## aqueous cleavage of the Si-Si bond of Si(AsH2)(SiH3)(OH)-SiH3 (a cluster model of silicon with arsenic) by F⁻, extra explicit waters: 3, etchant: 1 M, mechanism: associative
LC-ωPBE-D3(BJ)/SMD//B3LYP-D4 results
remark: this method missed its lab check
G(reactant complex) − G(separated reactants) at 25 °C: 24.5 kJ/mol
activation free energy from the separated reactants to the first transition state (Si–F bond formation) at 25 °C: 48.8 kJ/mol
Gibbs free energy of the intermediate (adduct) relative to the separated reactants at 25 °C: 37.3 kJ/mol
G$_{TS2}$ − ΣG(isolated reactants) at 25 °C (cleavage of the Si–Si bond and transfer of H): 91.6 kJ/mol
Gibbs free energy change from the separated reactants to the product complex at 25 °C: -41.8 kJ/mol

## a-SiO$_{2}$ surface at a coverage of 4.1 OH/nm², band of the antisymmetric C-H stretch of CH3 bonded to N (the lower in wavenumber of 2 such; one mode per cell) at the reacting site after the step O-H* + SiMe3(NMe2) → O-SiMe2(NMe2)* + CH4, 1.5 nm² surface cell
rev-vdW-DF2 results
remark: one small patch, and a learned potential made the glass; the product may have lower forms
average bond length for the stretching mode: 1.104 angstrom

## interstitial Sn inside the layer in free-standing monolayer 1T-SnS2
dielectric-dependent range-separated hybrid r2SCAN results
maximum stable defect charge q$_{max}$: 2 e
most negative thermodynamically stable charge: -1 e

## amorphous In-Ga-Zn oxide (In:Ga:Zn = 1:1:2), O atom (bonded to 1 In and 3 Zn; 3.82 Å from the defect) at interstitial H (charge -1; as H on metal; nearest metals In at 1.8 Å, In at 2.0 Å, In at 2.9 Å, Zn at 3.0 Å and Zn at 3.0 Å)
HSE06 on r2SCAN geometries results
remark: such values missed their lab check; a learned potential made the glass; usually not the lowest form at this charge; includes a lasting rearrangement of the glass
nuclear quadrupole coupling constant C_Q of ¹⁷O: -4.23 MHz

## the gas-phase reaction SnH3(iPr) → SnH2 + C3H8
r2SCAN-D4//PBE0-D3(BJ) results
remark: not checked against measurements
reaction enthalpy ΔH$_{r}$ at T = 298 K: 55.9 kJ/mol

## one Ir atom on free-standing monolayer 1T-TiS2 with two S vacancies, one in each face and as close as they can be, where it lands, in a periodic sheet of 46 atoms
r2SCAN+rVV10 results
WF, atom side: 5.58 eV

## reaction RhO(MeCp)* → Rh(MeCp)* + O* on Rh(211)
rev-vdW-DF2 results
remark: this method puts whole depositions too far uphill
reaction energy with each species adsorbed separately: -0.47 eV

## an isolated pair of neutral C and Zr atoms, lowest electronic state found, relative to the separate atoms
scalar-relativistic MP2 results
remark: not checked against measurements; less sure, as one determinant describes the pair poorly
pair interaction energy at an interatomic distance of 0.9 Å: 62.34 eV